Computed values

evGW@r²SCAN run on Sc2Si4O11 (space group P-1), -1.6% [100] uniaxial strain finished: computed minimum direct band gap = 8.292 eV
rev-vdW-DF2 run on GaSbSe (space group Cm), pressurized to 2 GPa finished: computed minimum direct band gap = 1.347 eV
B3LYP run on InSbF6 (space group C2/m), -3% [100] uniaxial strain finished: computed minimum direct band gap = 5.244 eV
HSE06+D3 run on Hf2TiS4Se2 (space group Cm), under biaxial strain of -0.5% in the (001) plane finished: computed minimum direct band gap = 1.085 eV, strain energy = 0.730 meV/atom, ⟨σ_∥⟩ (tension positive) = -0.829 GPa